DFT results

PET-OMat-S+D3(BJ) (machine-learned potential) predicts that Cs2HfBrCl4I [I4mm, #107] has a volume of 34.5 Å³ per atom.
DFT (PBEsol) predicts that a WRuNiSi3(11-20) slab [R3m, #160] (film thickness 5.8 Å) has a vacuum work function of 4.73 eV.
HSE06+D3 predicts that a sheet of HfZrSnS6 [R3] (2 layers) has a computed electronic band gap of 1.61 eV.
r2SCAN meta-GGA gives the (100) surface of Mg3WRh4 [I4/mmm] (6.5 Å film) a nearest-neighbor distance averaged over all atoms of 2.580 Å, a distance between the top and bottom atomic planes of the slab of 4.820 Å and a shortest interatomic contact of 2.501 Å.